HfNi3 in #194 / r2SCAN / relative excess of N(E) just below E_F over N(E) just above: -55 % / lesser of the two DOS values on either side of the Fermi level: 0.11 per eV per atom
LiCa4AuSi2 in I4/mcm / r2SCAN / relative excess of N(E) just below E_F over N(E) just above: 36 % / lesser of the two DOS values on either side of the Fermi level: 0.28 per eV per atom
Na3Sn in Fm-3m / r2SCAN / relative excess of N(E) just below E_F over N(E) just above: 6 % / lesser of the two DOS values on either side of the Fermi level: 0.61 per eV per atom
β-Ti3Au in Pm-3n / r2SCAN / relative excess of N(E) just below E_F over N(E) just above: 18 % / lesser of the two DOS values on either side of the Fermi level: 0.72 per eV per atom
W4Fe4Si3As in #215 / r2SCAN / relative excess of N(E) just below E_F over N(E) just above: -69 % / lesser of the two DOS values on either side of the Fermi level: 0.16 per eV per atom